Calculated properties

indium gallium oxide (amorphous, 1 In per 5 Ga), Ga atom (bonded to 5 O at 1.92 to 2.03 Å), quenched, defect-free, sample ID 6 by HSE06 on r²SCAN geometries (remark: such values missed their lab check; a learned potential made the glass; the sign means little, as η is near 1) => ⁷¹Ga quadrupolar coupling constant C_Q 17.1 MHz
RuCl2(CO)3* → RuCl(CO)3* + Cl* on Ru(0001) precovered with 7.9 O/nm², simulation cell of 1.02 nm² in the surface plane by harmonic transition-state theory on rev-vdW-DF2 (remark: this method missed its lab check on clean surfaces' barriers; the barrier may be too high, as the path starts above the reactants' lowest state; may be too fast, as any rise to the separated fragments isn't counted) => log10(k1/s⁻¹), forward step, T = 200 °C 4.4, log10(k1/s⁻¹), forward step, T = 300 °C 5.8, log10(k1/s⁻¹), forward step, T = 400 °C 6.8, log10 of the reactive sticking coefficient at 300 °C, neglecting site blocking by the layer 0.0
amorphous Ta3N5, reaction Ta-N + HCl → Ta-Cl + H-N of one molecule with one Ta-N bond, at one 2.06 Å bond picked as typical, with the attacked Ta bonded to 5 N, and the leaving N to 4 Ta at angles of 100°, 112° and 134° to the bond by r²SCAN+rVV10 (remark: this method missed its lab check on reaction energies; a learned potential made the glass; other bonds change too; the search is unsure in glasses with a metal; the molecule splits at another bond first; the attacked bond doesn't fully break) => reaction free energy ΔG (T = 25 °C, p = 1 bar for each gas) 2.54 eV, reaction free energy ΔG (T = 400 °C, p = 1 bar for each gas) 3.18 eV, reaction free energy ΔG (T = 900 °C, p = 1 bar for each gas) 4.00 eV
uncovered (110) face of tantalum, S atom (bonded to 4 Ta of the surface) of reacted H2S (split into S (on Ta) and 2 × H (on Ta)), coverage 0.81 × 10¹⁴ cm⁻² by PBEsol ΔSCF on r²SCAN+rVV10 geometries (remark: not checked against measurements; other products may be lower) => XPS chemical shift of S 2p3/2 vs. S bonded to 2 H in H2S(g) (adsorbate-free surface work function added) -3.69 eV
an interstitial N2 molecule in amorphous In-Ga-Zn oxide (In:Ga:Zn = 4:2:3), mean over sites beside voids by HSE06 + transition-state theory with r²SCAN prefactors (remark: a learned potential made the glass; not checked against measurements; a lower hop is often missed; one hop doesn't show how mobile it is) => log10(Γ/s⁻¹) for N2 site-to-site hopping via the lowest barrier, q = 0, T = 100 °C -13.4, log10(Γ/s⁻¹) for N2 site-to-site hopping via the lowest barrier, q = 0, T = 250 °C -6.0, log10(Γ/s⁻¹) for N2 site-to-site hopping via the lowest barrier, q = 0, T = 400 °C -1.9
bare m-HfO2(001) surface, C atom (bonded to H and 3 F) of intact adsorbed CHF3, coverage 0.95 × 10¹⁴ cm⁻² by r²SCAN ΔSCF on r²SCAN+rVV10 geometries (remark: not checked against measurements; the surface is metastable, as it has a lower form; a bond of the surface opens) => initial-state contribution to the C 1s XPS shift relative to C bonded to H and 3 F in the isolated CHF3 molecule 1.72 eV
gas-phase oxidative addition Rh(MeCp) + PH3 → RhH(MeCp)(PH2) by ωB97X-D3(BJ) => P···H distance for the cleaved bond in the product 2.35 angstrom, product Mayer bond order for the broken phosphorus–hydrogen bond 0.11, new Rh–P bond length in the product 2.14 angstrom, MBO of the newly formed Rh–P bond in the product 1.31, new Rh–H bond length in the product 1.57 angstrom, MBO of the newly formed Rh–H bond in the product 0.82
one Ni adatom at the triangular-microfaceted B step of the Mg(0001) surface by transition-state theory on PBEsol with r²SCAN+rVV10's prefactor (remark: the same calculation in r2SCAN+rVV10 missed its lab check on barriers; the adatom is metastable, as it's lower once it enters or rearranges the surface) => per-path rate constant for hopping along the foot of the step at 25 °C 1.2e+07 s⁻¹, per-path rate constant for hopping along the foot of the step at 100 °C 1.4e+08 s⁻¹, per-path rate constant for hopping along the foot of the step at 250 °C 2.4e+09 s⁻¹, per-path rate constant for hopping along the foot of the step at 400 °C 1.1e+10 s⁻¹
zircon-type HfSiO4, phosphorus–nitrogen defect pair (P(Si)–N(O)), charge +1, spin 1/2, about Cs symmetry, nucleus: Si with 4 O at 1.62 to 1.63 Å, 4.05 Å from the atom with the most spin by HSE06 (remark: the isotropic part lacks core polarization) => smallest-magnitude principal value of the ²⁹Si hyperfine tensor 0.67 MHz, ²⁹Si principal hyperfine coupling constant (intermediate in magnitude) 1.20 MHz, largest-magnitude principal component of A(²⁹Si) 1.28 MHz
germanium segregated at the Mo(110)∥Ru(0001) coincidence interface, one solute atom per 1.05 nm², with Ru strained 3% and 0.9% to fit a 15:16 surface-cell match at 24.7° rotation by PBEsol (remark: not checked against measurements; an idealized interface, with no sites tried inside the Ru) => segregation energy at the most stable site, relative to a substitutional site in bulk Mo (negative = favorable segregation) -0.56 eV
regular O atom (as a self-trapping site) near the interface of amorphous HfO2 on amorphous InGaZn4O7, at a depth of 2.3 Å in amorphous InGaZn4O7 from interface 2, with 1 Ga, 1 In and 1 Zn nearest neighbors by HISS (remark: one site in one model; shallow levels aren't counted; a stable charge may be missing) => stable defect charge from VBM to CBM of amorphous InGaZn4O7 0.00 e
wurtzite AlN (P63mc), titanium–calcium defect pair (Ti(Al)–Ca(Al)), charge -1, spin 1/2, about Cs symmetry, nucleus: Ti with 4 N at 1.90 to 2.05 Å, part of the defect and with the most spin by PBEsol on HSE06 geometries (remark: not checked against measurements) => ⁴⁷Ti quadrupolar coupling constant 20.8 MHz
gaseous VCl3(NMe2), name: trichloro(dimethylamido)vanadium by G0W0@ωB97X-D3(BJ)//ωB97X-D3(BJ) (remark: not checked against measurements) => binding energy of the occupied level numbered 7 from the HOMO, degenerate sets counted once 12.0 eV, binding energy of the occupied level numbered 8 from the HOMO, degenerate sets counted once 12.4 eV, binding energy of the occupied level numbered 9 from the HOMO, degenerate sets counted once 12.5 eV, binding energy of the occupied level numbered 10 from the HOMO, degenerate sets counted once 12.5 eV, binding energy of the occupied level numbered 11 from the HOMO, degenerate sets counted once 12.8 eV, binding energy of the occupied level numbered 12 from the HOMO, degenerate sets counted once 13.1 eV
the gas-phase reaction Ti(NHtBu)(OMe)3 → Ti(OMe)3 + NHtBu by a collision-limit estimate on ωB97M(2)//PBE0-D3(BJ) (remark: not checked against measurements) => upper-limit estimate of log10(k∞ / s⁻¹) at T = 200 °C -15.3, upper-limit estimate of log10(k∞ / s⁻¹) at T = 300 °C -9.0, upper-limit estimate of log10(k∞ / s⁻¹) at T = 400 °C -4.6
cubic InAl3As4 (P-43m), nickel-on-indium substitution, chemically ordered alloy, growth conditions giving the lowest formation energy, Δμ(Ni) = -0.36 eV, Δμ(In) = -0.55 eV with respect to elemental Ni and In by r²SCAN with HSE06 band edges (remark: an unsure finite-size correction; not checked against measurements) => defect formation energy at the valence band maximum (q = -3) 6.83 eV
zinc-blende SiGe, oxygen–phosphorus defect pair (O(i)–P(Ge)), an ordered alloy, charge 0, spin 1/2, about Cs symmetry, nucleus: Si with 1 P at 2.31 Å and 3 Ge at 2.39 to 2.41 Å, 2.31 Å from the atom with the most spin by DD-PBE0 on HSE06 geometries (remark: this charge is never the stable one; probably depends on the cell's size; sensitive to the k-mesh) => ∫(ρ↑ − ρ↓) dV over the atom's Voronoi cell 0.047 electrons
isolated (0001)-oriented La2O3 film with 6 cation layers, taken from the hexagonal P-3m1 structure, indexed on a 3.9 × 3.9 × 6.1 Å cell, 2×2 cell, bare, doped with 2 N for O and 1 O vacancy per 53 Å² cell, dopants in the middle layers by r²SCAN on r²SCAN+rVV10 geometries (remark: not checked against measurements) => N dopant formation energy with NH3 as the source and H2O as the sink 3.889 eV per N, magnitude of the dopant-induced change in the vacuum potential step across the slab 0.45 eV
rutile MgF2, vanadium-on-magnesium substitution by r2SCAN => unpaired electron number in the q = +2 state 1, unpaired electron number in the q = +1 state 2, unpaired electron number in the q = 0 state 3, local magnetic moment on the V atom in charge state +2, within its PAW sphere 0.98 Bohr magnetons, local magnetic moment on the V atom in charge state +1, within its PAW sphere 1.86 Bohr magnetons, local magnetic moment on the V atom in charge state 0, within its PAW sphere 2.71 Bohr magnetons
boron- and gadolinium-codoped wurtzite AlN, with 4.17% and 4.17% of cation sites occupied, respectively, zero stress, one Al44B2Gd2N48 SQS supercell, coherent switching path through the planar layered-hexagonal structure by HSE06 on r²SCAN+rVV10 geometries (remark: not checked against measurements) => polarization reversal barrier 271.9 meV per formula unit
cubic Mo (Im-3m), interstitial-substitutional C-S pair (S on the Mo site), 108-site cell, 1.77 Å separation, no common host neighbours, C with 5 Mo neighbours by RPBE on rescaled r²SCAN geometries (remark: not checked against measurements; the interaction reaches far, so further shells and periodic images may matter) => binding energy Eb (positive values indicate an attractive interaction) 0.787 eV
decomposition of TaCl* to Ta* and Cl* on the (110) surface of Al3Ta, Al-terminated and precovered with 17.2 Al per nm², simulation cell of 1.4 nm² in the surface plane by harmonic transition-state theory on optB88-vdW//rev-vdW-DF2 (remark: the same calculation in rev-vdW-DF2 missed its lab check on clean surfaces' barriers; the surface itself rearranges; a lower path, on which other bonds change too, may exist) => log10(k1/s⁻¹), forward step, T = 200 °C -3.1, log10(k1/s⁻¹), forward step, T = 300 °C -0.4, log10(k1/s⁻¹), forward step, T = 400 °C 1.5
α-quartz GeO2 (P3121), silicon–fluorine defect pair (Si(Ge)–F(O)), charge 0, spin 1/2, about C1 symmetry, nucleus: Ge with 3 O at 1.77 to 1.78 Å, with the most spin by DD-PBE0 on HSE06 geometries (remark: this charge is never the stable one; the isotropic part lacks core polarization) => a_iso(⁷³Ge) -789 MHz, ⁷³Ge dipolar hyperfine constant T (A∥ = a_iso + 2T) -20.9 MHz
atomic nickel adsorbed on suspended monolayer 2H-MoS2 subjected to 4% equibiaxial tension by rev-vdW-DF2 (remark: not checked against measurements) => neutral defect formation energy referenced to fcc Ni 1.29 eV
α-Al2O3 (R-3c), interstitial Pt, net spin 0 μB at charge 0 and 1 μB at charge -1, in a metastable form at charge 0 by r2SCAN (remark: one charge is never the lowest (negative U); one vibration describes it poorly; from an extrapolated curve; such values missed their lab check) => Huang-Rhys parameter for charge state -1, from the relaxed geometry of charge state 0 82